First-principles data

With SevenNet-l3i5 (machine-learned potential), we obtain for O3RuSb (R3c) a bulk modulus of 138 GPa.

Calculations on Hg2BiBr (R-3m) (at 2 GPa) with DFT (PBEsol) yield a mean density of states in a window of roughly ±0.2 eV centred on E_F of 0.466 states/eV per atom and an average electron speed at the Fermi level of 6.166 10⁵ m/s.

Calculations on Fe2Si3 (P-4c2) ((001) in-plane biaxial strain of +1.5%) with PET-OMAD-S (machine-learned potential) yield a mean atomic volume of 12 Å^3/atom.

With r2SCAN+D3(BJ), we obtain for GeN2Si (R3m) ((0001) in-plane biaxial strain of -2%) a theoretical smallest valence-to-conduction band gap at the same k-point of 2.414 eV.